Si(100)-(2×1) with two H atoms per dimer, one at each end, Cl atom (in C3H7Cl2Si; bonded to Si; one of 2 alike) of the adsorbed product of the step Si-H* + Si(nPr)Cl3 → Si-Si(nPr)Cl2* + HCl, adsorption density 0.85 nm⁻²
functional: PBEsol ΔSCF on r2SCAN+rVV10 geometries
remark: not checked against measurements; the product may have lower forms
core-level Cl 2p3/2 binding-energy shift (relative to Cl bonded to Si in gaseous Si(nPr)Cl3): -1.94 eV

amorphous Al2O3 with 7.2 OH per nm², Cl atom (bonded to 3 F) of intact adsorbed ClF3, coverage 0.90 per nm²
functional: r2SCAN ΔSCF on r2SCAN+rVV10 geometries
remark: not checked against measurements; one small patch, and a learned potential made the glass; the surface is metastable, as it has a lower form; at best metastable, as a reacted form is lower; less sure, as electrons probably drifted into a level that the hole pulls down; functionals disagree widely
Cl 2p3/2 binding energy shift relative to Cl bonded to 3 F in gas-phase ClF3: -3.33 eV
final-state term of ΔBE(Cl 2p3/2) vs. gas-phase ClF3 (reference Cl bonded to 3 F): -2.46 eV

bare Ru(0001), Cl atom (in Cl4Mo; bonded to Mo, and to Ru of the surface; one of 2 alike) of the adsorbed product of the step MoCl5 → MoCl4* + Cl*, coverage 0.99 per nm²
functional: r2SCAN ΔSCF on r2SCAN+rVV10 geometries
remark: not checked against measurements; the product may have lower forms
Cl 2p3/2 binding energy shift relative to Cl bonded to H in gas-phase HCl (work function of the adsorbate-free surface added): -3.81 eV
Cl 2p3/2 binding-energy shift excluding final-state relaxation, relative to Cl bound to H in gaseous HCl and aligned to the vacuum level by adding the adsorbate-free work function: 0.36 eV
screening term in ΔEB(Cl 2p3/2) relative to H-bound Cl in HCl(g), with the adsorbate-free work function φ added to the Fermi-referenced EB: -4.17 eV

dried amorphous SiO2, with strained, exposed Si and 1.4 free OH per nm², Cl atom (bonded to Si of the surface) of reacted Si2Cl6 (split into Cl5Si2 (on O) and Cl (on Si)), coverage 0.69 per nm²
functional: r2SCAN ΔSCF on r2SCAN+rVV10 geometries
remark: not checked against measurements; one small patch, and a learned potential made the glass; the surface is metastable, as it has a lower form; other products may be lower
Cl 2p3/2 XPS chemical shift referenced to the Cl atom bonded to Si in the free Si2Cl6 molecule: -0.54 eV
initial-state contribution to the Cl 2p3/2 core-level shift relative to Cl bonded to Si in gas-phase Si2Cl6: -0.13 eV
final-state contribution to the Cl 2p3/2 core-level shift relative to Cl bonded to Si in gas-phase Si2Cl6: -0.41 eV

amorphous HfO2 with a surface OH density of 6.7 nm⁻², Cl atom (bonded to Ta, and to Hf of the surface) of intact adsorbed TaCl5, adsorption density 0.84 nm⁻²
functional: HSE06 ΔSCF on r2SCAN+rVV10 geometries
remark: not checked against measurements; one small patch, and a learned potential made the glass; a bond of the surface opens
ΔBE(Cl 2p3/2) vs. Cl bonded to Ta at 2.27 Å in TaCl5(g): -2.90 eV

clean Mo(110), Cl atom (in ClSi; bonded to Si) of reacted SiCl4 (split into ClSi (on Mo) and 3 × Cl (on Mo)), adsorption density 0.89 nm⁻²
functional: PBEsol ΔSCF on r2SCAN+rVV10 geometries
remark: not checked against measurements; other products may be lower
Cl 2p3/2 binding energy shift relative to Cl bonded to Si in gas-phase SiCl4 (work function of the adsorbate-free surface added): -3.07 eV

clean Ir(111), Cl atom (bonded to 3 Ir of the surface; one of 2 alike) of the adsorbed product of the step MoO2Cl* → MoO2* + Cl* (earlier: MoO2Cl2 dissociates at its bond to Cl), adsorption density 0.98 nm⁻²
functional: r2SCAN ΔSCF on r2SCAN+rVV10 geometries
remark: not checked against measurements; the product may have lower forms
Cl 2p3/2 binding energy shift relative to Cl bonded to Mo in gas-phase MoO2Cl2 (work function of the adsorbate-free surface added): -2.28 eV
Cl 2p3/2 binding-energy shift excluding final-state relaxation, relative to Cl bound to Mo in gaseous MoO2Cl2 and aligned to the vacuum level by adding the adsorbate-free work function: 1.04 eV
screening term in ΔEB(Cl 2p3/2) relative to Mo-bound Cl in MoO2Cl2(g), with the adsorbate-free work function φ added to the Fermi-referenced EB: -3.32 eV